DFT results

At the r²SCAN+rVV10 level, ZrO₂:Sc (Pca2₁, 6.25% cation-site substitution, 1.56% of O sites vacant for charge balance) (lattice-matched to the polar phase's (001) plane under +2% biaxial strain, own minimum-energy orientation, cation disorder from a single Zr₃₀Sc₂O₆₃ SQS) shows a cell volume normalised by the number of cation sites of 34.63 Å3 and a half the trace of the in-plane stress tensor (tensile positive) of 5.7 GPa. At the transition-state theory on rev-vdW-DF2//r²SCAN+rVV10 level, trimethylamine adsorbed on bare Ru(0001) (1.01 nm² cell, gas at 10 Pa) (remark: this method missed its lab check on desorption) shows a lg θeq for molecular adsorption at 250 °C, with no reactions considered of -1.1. According to LAK, NiSbSe (P213) (r2SCAN structure) has a ρ₀λ figure of merit in the constant-mean-free-path approximation of 23.7 ×10⁻¹⁶ Ω m². According to rev-vdW-DF2, RhCl(PF₃)₂ on the (111) surface of rhodium precovered with 10.2 silicon atoms per nm² (1.57 nm² surface supercell) (remark: an adsorbed state may be short-lived; it may split as it lands) has a minimum bond length from adsorbed-species rhodium to surface silicon of 2.32 angstrom, a minimum bond length from adsorbed-species chlorine to surface silicon of 2.27 angstrom, an adsorbate Rh–Cl bond length of 2.67 angstrom, a longest rhodium-phosphorus bond length in the adsorbate of 2.27 angstrom and a longest fluorine-phosphorus bond length in the adsorbate of 1.58 angstrom. At the PBEsol level, the H-H pair (Hᵢ–Hᵢ) in 2H-WSe₂ (2H polytype, at the measured lattice, charge 0, Ci but nearly C2h symmetry, local vibrational mode: the highest of 5, mainly a stretch of H-H) shows a harmonic frequency of 3844 cm⁻¹. According to HSE06 on r²SCAN geometries, the 90° Shockley partial on (0001) in hexagonal SiC (P6₃mc) (4H polytype, Burgers vector 1/3⟨1-100⟩, line along ⟨11-20⟩, glide plane (0001), core structure: glide set, with the single-period reconstruction, dipole array with cores 19 Å apart) (remark: the same calculation in r2SCAN missed its lab check) has a core energy relative to the lowest-energy core structure in r2SCAN, average of the C and Si cores of 0.077 eV/Å. At the optB88-vdW//r²SCAN+rVV10 level, an inhibitor layer of methanesulfonic acid (bound by MeSO3H + OH* → CH3SO3* + H2O) on amorphous Al₂O₃ surface bearing 7.2 OH groups per nm² (1.11 nm² surface unit cell) (remark: r2SCAN+rVV10 missed its lab check on layers' densities and losses; one patch of a glass that a learned potential made; the slab has a lower form) shows a saturation packing density, limited by available sites or by a loss of over 1.0 eV in energy gain relative to the first molecule of 3.6 molecules per nm². According to PBEsol on r²SCAN geometries, an extra Al atom in amorphous W2C (relaxed from the largest voids, mean over sites) (remark: not checked against measurements; a learned potential made the glass; the glass settled further at some sites) has a solution energy relative to bulk Al of 0.17 eV.